First-principles data

PtHf8 (space group I4/mmm, no. 139) was studied in DFT-PBEsol, where its lowest ω_opt(Γ) (< 0 if imaginary) equals -47.07 cm⁻¹. Ni2Co3Mo3 (space group Pmm2, no. 25) was studied in DFT-PBEsol, where its lowest ω_opt(Γ) (< 0 if imaginary) equals 103.8 cm⁻¹. Ni2MgB2 (space group I4/mmm, no. 139) was studied in HSE12s, where its lowest ω_opt(Γ) (< 0 if imaginary) equals 211.6 cm⁻¹. Within DFT-PBEsol, InCoRuV (space group P4mm, no. 99) is found to have a lowest ω_opt(Γ) (< 0 if imaginary) of 120.8 cm⁻¹. Within PET-OMat-S (machine-learned potential), Pd5Si (space group P-62m, no. 189) is found to have a lowest ω_opt(Γ) (< 0 if imaginary) of 70.57 cm⁻¹. YbTlF3 (space group Pm-3m, no. 221) was studied in DFT-PBEsol, where its lowest ω_opt(Γ) (< 0 if imaginary) equals -41.25 cm⁻¹, its onset of the high-absorption region (α ≥ 10/μm) equals 4.483 eV, its reflectance at 589 nm equals 9.343 %, its n at 589 nm equals 1.881, its extinction coefficient at 589 nm equals 0.000 and its n at 193 nm equals 2.069. Zn5MgS6 (space group C222, no. 21) was studied in DFT-PBEsol, where its lowest ω_opt(Γ) (< 0 if imaginary) equals 76.79 cm⁻¹, its direction-averaged optical dielectric constant equals 5.694 and its orientationally averaged refractive index in the long-wavelength limit equals 2.386. Within SOGGA, rocksalt YN (space group Fm-3m, no. 225) (+0.8% isotropic strain within the (110) plane) is found to have a lowest ω_opt(Γ) (< 0 if imaginary) of 163.2 cm⁻¹. Within HSEsol, AlCoRuTi (space group Pmmm, no. 47) is found to have a lowest ω_opt(Γ) (< 0 if imaginary) of 225.2 cm⁻¹. BiAu5 (space group P2/m, no. 10) was studied in HSE12 (remark: doubtful: it relaxed to a cell whose proportions differ from the given one's by over 8%), where its lowest ω_opt(Γ) (< 0 if imaginary) equals 35.92 cm⁻¹. TaCsCl6 (space group F-43m, no. 216) was studied in DFT-PBEsol, where its lowest ω_opt(Γ) (< 0 if imaginary) equals 32.74 cm⁻¹, its direction-averaged optical dielectric constant equals 2.858, its orientationally averaged refractive index in the long-wavelength limit equals 1.691 and its signed birefringence (nε − nω) equals 0.000. Within PET-OMat-S (machine-learned potential), FeKO3 (space group Pm-3m, no. 221) is found to have a lowest ω_opt(Γ) (< 0 if imaginary) of 202.0 cm⁻¹. Within HSE06+D3(BJ), C14H10N2 (space group P21/c) (at 1 GPa) is found to have a lowest ω_opt(Γ) (< 0 if imaginary) of 60.28 cm⁻¹. C2H4Sb4 (space group Cc) (at 4.5 GPa) was studied in PET-MAD-S 1.6+D3(BJ) (machine-learned potential), where its lowest ω_opt(Γ) (< 0 if imaginary) equals 49.43 cm⁻¹. Within MACE-MPA-0 (machine-learned potential), AuRuBa4 (space group C2/m, no. 12) is found to have a lowest ω_opt(Γ) (< 0 if imaginary) of 29.60 cm⁻¹. C16H30Si2 (space group P-1, no. 2) (under an applied pressure of 2 GPa) was studied in r²SCAN+D3(BJ), where its lowest ω_opt(Γ) (< 0 if imaginary) equals 70.43 cm⁻¹. Within DFT-HSE06, GaV2Ge (space group P63/mmc, no. 194) is found to have a lowest ω_opt(Γ) (< 0 if imaginary) of 107.9 cm⁻¹. Within PET-MAD-S 1.6 (machine-learned potential), CuRu5Nb4 (space group C2/m, no. 12) is found to have a lowest ω_opt(Γ) (< 0 if imaginary) of 59.74 cm⁻¹. Pd5Pt2Fe7 (space group P4/mmm, no. 123) was studied in PET-OMat-S (machine-learned potential), where its lowest ω_opt(Γ) (< 0 if imaginary) equals 33.99 cm⁻¹. HgRu2P (space group Cmcm) was studied in MACE-MPA-0 (machine-learned potential) (remark: doubtful: it relaxed to a cell whose proportions differ from the given one's by over 8%), where its lowest ω_opt(Γ) (< 0 if imaginary) equals 48.90 cm⁻¹. Within DFT-PBEsol, Pb2H3I (space group P-3m1) is found to have a lowest ω_opt(Γ) (< 0 if imaginary) of -527.0 cm⁻¹, a reflectance at 589 nm of 41.01 %, a n at 589 nm of 4.280, an extinction coefficient at 589 nm of 1.068, a n at 193 nm of 1.045 and an extinction coefficient at 193 nm of 1.886. Ni6MnTa (space group P4/mmm, no. 123) was studied in rVV10, where its lowest ω_opt(Γ) (< 0 if imaginary) equals 126.8 cm⁻¹. Au3MnTi4 (space group P4/mmm, no. 123) was studied in MACE-MPA-0 (machine-learned potential), where its lowest ω_opt(Γ) (< 0 if imaginary) equals 37.96 cm⁻¹. Within MACE-MPA-0 (machine-learned potential), Sn2Ga4FeSc2 (space group I4/mmm, no. 139) is found to have a lowest ω_opt(Γ) (< 0 if imaginary) of 43.08 cm⁻¹.